DFT results

Calculations on CsLa2YTe4 in R-3m, #166 with r2SCAN+rVV10 yield a G-modulus of 17 GPa and an elastic modulus of 45 GPa. With r²SCAN, we obtain for B27 TiSi a G-modulus of 106 GPa and an elastic modulus of 259 GPa. In experiments on it, the Young's modulus is 214.84 GPa. With r²SCAN, we obtain for Fe5SiB2 in I4/mcm, #140 a G-modulus of 127 GPa and an elastic modulus of 316 GPa. Calculations on YCoWO6 in Pna21, #33 with r²SCAN yield a G-modulus of 106 GPa and an elastic modulus of 269 GPa. With r²SCAN, we obtain for Ra2OsO6 in P-3m1 a G-modulus of 37 GPa and an elastic modulus of 96 GPa. With r²SCAN, we obtain for KPt3Ga2 in P6/mmm, #191 a G-modulus of 59 GPa and an elastic modulus of 153 GPa. Calculations on Ir4Zn3Ga in Im-3m with r²SCAN yield a G-modulus of 106 GPa and an elastic modulus of 278 GPa. With r²SCAN, we obtain for ThGa3 in P63/mmc, #194 a G-modulus of 50 GPa and an elastic modulus of 128 GPa. Calculations on La12CuNi5O24 in P-1 with r2SCAN+U yield a G-modulus of 69 GPa and an elastic modulus of 177 GPa. Calculations on Na5Al32Ge4 in P-4m2, #115 with r2SCAN+rVV10 yield a G-modulus of 32 GPa and an elastic modulus of 80 GPa. With r²SCAN, we obtain for Hf2In2N in R-3m a G-modulus of 49 GPa and an elastic modulus of 130 GPa. Calculations on ZrTa2 in P63/mmc, #194 with r²SCAN yield a G-modulus of 29 GPa and an elastic modulus of 82 GPa. With r2SCAN+rVV10, we obtain for Cu3In2GaSe6 in C2, #5 a G-modulus of 25 GPa and an elastic modulus of 68 GPa. With r²SCAN, we obtain for Li5Mn3N3 in P-62m, #189 a G-modulus of 62 GPa and an elastic modulus of 145 GPa. With r2SCAN+rVV10, we obtain for HgCd3Zn2Te2Se4 in P-4m2, #115 a G-modulus of 17 GPa and an elastic modulus of 47 GPa. With r²SCAN, we obtain for KMoO3(OH) in P212121, #19 a G-modulus of 10 GPa and an elastic modulus of 25 GPa. With r2SCAN+rVV10, we obtain for CsPt4InSn4 in P-6m2, #187 a G-modulus of 16 GPa and an elastic modulus of 44 GPa. Calculations on Rh2FeGa in P21, #4 with r²SCAN yield a G-modulus of 63 GPa and an elastic modulus of 171 GPa. With r²SCAN, we obtain for HfTi2Ru3 in P-3m1, #164 a G-modulus of 110 GPa and an elastic modulus of 283 GPa. With r2SCAN+rVV10, we obtain for CoGaAl2 in P42/mnm, #136 a G-modulus of 74 GPa and an elastic modulus of 185 GPa. Calculations on CsSr3Nb8O16 in P-1, #2 with r²SCAN yield a G-modulus of 54 GPa and an elastic modulus of 143 GPa. With r²SCAN, we obtain for Ni6ZnSnN2 in P4/mmm a G-modulus of 69 GPa and an elastic modulus of 186 GPa. Calculations on NaPO3 in I41/a, #88 with r²SCAN yield a G-modulus of 28 GPa and an elastic modulus of 69 GPa. With PBEsol, we obtain for Hf6TiN8 in Fm-3m, #225 a G-modulus of 184 GPa and an elastic modulus of 447 GPa.